Computed values

1. V5S2Se4Te4 [P3m1]: rev-vdW-DF2 volume 21.4 Å³/atom
2. Pb4Sn4SeTe7 [R3m]: MACE-MPA-0 (machine-learned potential) volume 33.4 Å³/atom
3. PdCo2Pt5Ni2 [P2/m]: r²SCAN volume 13.7 Å³/atom
4. Mg7MnO8 [P4/mmm], +0.5% uniaxial strain parallel to [110]: r²SCAN volume 9.5 Å³/atom